Simulation summary

transition-state theory on rev-vdW-DF2 with r²SCAN+rVV10's prefactor gives an isolated Ga adatom on H-terminated Si(100)-(2×1) (one H per dimer atom) (remark: the same calculation in r2SCAN+rVV10 missed its lab check on barriers) a rate per path of hopping in the second easiest direction (25 °C) of 3.9e+07 s⁻¹, a rate per path of hopping in the second easiest direction (100 °C) of 3.3e+08 s⁻¹, a rate per path of hopping in the second easiest direction (250 °C) of 3.7e+09 s⁻¹ and a rate per path of hopping in the second easiest direction (400 °C) of 1.4e+10 s⁻¹. transition-state theory on RPBE with r²SCAN+rVV10's prefactor gives an isolated V adatom on W(100) (remark: the same calculation in r2SCAN+rVV10 missed its lab check on barriers) a rate per path of hopping in the second easiest direction (25 °C) of 2.2e-17 s⁻¹, a rate per path of hopping in the second easiest direction (100 °C) of 2.1e-11 s⁻¹, a rate per path of hopping in the second easiest direction (250 °C) of 0.00013 s⁻¹ and a rate per path of hopping in the second easiest direction (400 °C) of 0.81 s⁻¹. transition-state theory on r²SCAN+rVV10 predicts that a single Nb adatom on clean GaN(10-10) (remark: this method missed its lab check on barriers; the adatom is metastable, as it's lower once it enters or rearranges the surface; assumes that the spin changes freely along the path) has a rate per path of hopping in the second easiest direction (25 °C) of 2.8e-40 s⁻¹, a rate per path of hopping in the second easiest direction (100 °C) of 1.4e-29 s⁻¹, a rate per path of hopping in the second easiest direction (250 °C) of 2.2e-17 s⁻¹ and a rate per path of hopping in the second easiest direction (400 °C) of 1.3e-10 s⁻¹. transition-state theory on r²SCAN+rVV10 with PBEsol's prefactor predicts that a single Cl adatom on Mo(100) (remark: this method missed its lab check on barriers; the slab's magnetism may be an artefact; only a scale, as the barrier is under 3 kT) has a rate per path of hopping in the second easiest direction (400 °C) of 2.1e+11 s⁻¹.